Task: estimate the HSE06 result for neutral V(Ni) in inverse spinel NiMn2O4 (#74) (28-atom cell, μ_i = μ_i(pure element)) (remark: doubtful: it includes the strain energy of another functional's geometry).
Answer: formation energy 4.6 eV

Task: estimate the LDA result for a neutral Se vacancy (site 1 of 7) in Cd8SSe7 (P3m1) (48-atom cell, from the pure elements) (remark: doubtful: it includes the strain energy of another functional's geometry).
Answer: formation energy 3.2 eV

Task: estimate the GAM result for neutral Ge(P) in Ca2Co4Ge3P (#99) (40-atom cell, μ_i = μ_i(pure element)) (remark: doubtful: it includes the strain energy of another functional's geometry).
Answer: formation energy 1.1 eV

Task: estimate the PBEsol result for neutral V(Pt) in Pt2Te3 (#167) (Te-rich environment, 30 atoms per supercell).
Answer: formation energy -0.1 eV

Task: estimate the PBEsol result for neutral In(Pd) (site 2 of 5) in Pd14InSb (#123) (32-atom cell, μ_i = μ_i(pure element)).
Answer: formation energy -1.7 eV

Task: estimate the PET-OMat-S (machine-learned potential) result for neutral Si(Sn) (site 4 of 5) in ordered Sn0.5Ge0.4Si0.1 (#8) (30-atom cell, μ_i = μ_i(pure element)).
Answer: formation energy 0.3 eV

Q: What does r2SCAN give for a neutral Si vacancy (site 1 of 3) in TiSi3O8 (Pmmm) (36-atom cell, from the pure elements)?
A: The formation energy is 14.7 eV.

Task: estimate the r2SCAN result for neutral V(Ta) (site 3 of 4) in TiTa4NbC6 (#156) (48-atom cell, μ_i = μ_i(pure element)).
Answer: formation energy 3.8 eV

Task: estimate the PBEsol result for neutral Al(Y) in Mg3Y3PdCuAl (#143) (27-atom cell, μ_i = μ_i(pure element)).
Answer: formation energy 0.9 eV

Task: estimate the r2SCAN result for neutral V(Si) (site 1 of 4) in Sn5Ge3Si4 (#156) (36-atom cell, μ_i = μ_i(pure element)) (remark: doubtful: a label or description may not fit the structure that was computed).
Answer: formation energy 0.3 eV

Q: What does r2SCAN give for neutral V(Al) (next to 6 Ag and 6 Al) in Ag3Cu2Al3 (#156) (32-atom cell, μ_i = μ_i(pure element))?
A: The formation energy is 0.6 eV.

Task: estimate the PBEsol result for neutral V(Ge) (site 2 of 5) in Ge5Si2C (#8) (32-atom cell, μ_i = μ_i(pure element)).
Answer: formation energy 1.7 eV

Q: What does r2SCAN give for neutral V(Mn) in Mn2AgSnSe4 (#121) (32-atom cell, μ_i = μ_i(pure element)) (remark: doubtful: it includes the strain energy of another functional's geometry)?
A: The formation energy is 0.4 eV.

Q: What does r2SCAN give for a neutral N vacancy (site 1 of 3) in VW5N6 (P-6m2) (48-atom cell, from the pure elements) (remark: doubtful)?
A: The formation energy is -0.2 eV.

Q: What does HSE06 give for neutral V(Sb) (site 3 of 4) in FeNiSb6 (#12) (32-atom cell, μ_i = μ_i(pure element)) (remark: doubtful: it includes the strain energy of another functional's geometry)?
A: The formation energy is 3.0 eV.

Q: What does TPSS give for neutral V(C) (site 2 of 2) in Si8C7Ge (#216) (64-atom cell, μ_i = μ_i(pure element)) (remark: doubtful: it includes the strain energy of another functional's geometry)?
A: The formation energy is 4.8 eV.

Task: estimate the r2SCAN+rVV10+SOC result for neutral Pt(Se) (site 3 of 4) in a sheet of Hf2PtSe4Te2 (27-atom cell, μ_i = μ_i(pure element)) (remark: doubtful: it includes the strain energy of another functional's geometry).
Answer: formation energy 2.0 eV

Q: What does HSE06 give for neutral C(i) in Mo2Cr3Fe (#166) (24-atom cell, μ_i = μ_i(pure element)) (remark: doubtful: it includes the strain energy of another functional's geometry)?
A: The formation energy is 0.7 eV.

Task: estimate the HSE06 result for neutral V(Nb) (site 1 of 4) in Zr3Nb4N7 (#8) (42-atom cell, μ_i = μ_i(pure element)) (remark: doubtful: it includes the strain energy of another functional's geometry).
Answer: formation energy 1.5 eV

Task: estimate the r2SCAN result for neutral V(Al) (next to 6 Ni) in HfNiAuAl (#164) (32-atom cell, μ_i = μ_i(pure element)).
Answer: formation energy 3.6 eV

Q: What does HSE06 give for neutral Sn(Ge) in Hf2SnGeO8 (#35) (48-atom cell, μ_i = μ_i(pure element))?
A: The formation energy is -0.2 eV.

Q: What does LDA give for neutral V(Zn) in K2ZnPo2 (#72) (30-atom cell, μ_i = μ_i(pure element)) (remark: doubtful: it includes the strain energy of another functional's geometry)?
A: The formation energy is 1.8 eV.

Task: estimate the HSE06 result for neutral V(Ti) in TiTaNbIr (#216) (32-atom cell, μ_i = μ_i(pure element)) (remark: doubtful: it includes the strain energy of another functional's geometry).
Answer: formation energy 3.9 eV

Task: estimate the r2SCAN+D4 result for neutral V(F) in Rb2MgCdF6 (#225) (30-atom cell, μ_i = μ_i(pure element)) (remark: doubtful: it includes the strain energy of another functional's geometry).
Answer: formation energy 5.8 eV

Task: estimate the HSE06 result for a neutral Mg vacancy in Mg2TiIn3S8 (R-3m) (28-atom cell, from the pure elements) (remark: doubtful: it includes the strain energy of another functional's geometry).
Answer: formation energy 3.7 eV

Q: What does r2SCAN give for neutral V(In) (next to 12 Cu and 4 In) in HfCu8In3 (#156) (36-atom cell, μ_i = μ_i(pure element))?
A: The formation energy is 0.3 eV.

Task: estimate the PET-OMat-S+D3(BJ) (machine-learned potential) result for a neutral I vacancy in Ca2NI (P63/mmc) (32-atom cell, from the pure elements).
Answer: formation energy 3.6 eV

Task: estimate the HSE06 result for a neutral Ag vacancy (site 1 of 2) in Ag2SnTe3 (Cc) (36-atom cell, from the pure elements) (remark: doubtful: it includes the strain energy of another functional's geometry).
Answer: formation energy 0.7 eV

Q: What does HSE06 give for neutral O(i) in LiScPb2O6 (#146) (40-atom cell, μ_i = μ_i(pure element)) (remark: doubtful: it includes the strain energy of another functional's geometry)?
A: The formation energy is 1.6 eV.

Q: What does r2SCAN give for neutral Ga(In) in Nb4InGaB2 (#187) (32-atom cell, μ_i = μ_i(pure element))?
A: The formation energy is -0.1 eV.

Task: estimate the r2SCAN result for neutral In(As) (next to 2 B) in InB5P3As3 (#8) (36-atom cell, μ_i = μ_i(pure element)).
Answer: formation energy 1.0 eV

Task: estimate the mBEEF result for neutral N(i) in TiTe (#129) (Te-rich environment, 32 atoms per supercell) (remark: doubtful: it includes the strain energy of another functional's geometry).
Answer: formation energy -1.0 eV